Formula  Case  Functional  Remark  net Mo loading per cycle at T = 400 °C [atoms/nm²]
thermal ALD of Mo on Mo(110) from MoI4, then CH3OH  doses: 10 Pa for 2 s then 100 Pa for 10 s, with 5 s purges  a mean-field microkinetic model on rev-vdW-DF2 (worse than guessing on published processes)  this model missed its lab check; by-products leave only because the model's crowding weakens their binding; unlimited, CVD-like growth from an endless supply of gas, with solid C favoured; the outcome rests on a by-product's vapour pressure, which is very unsure  79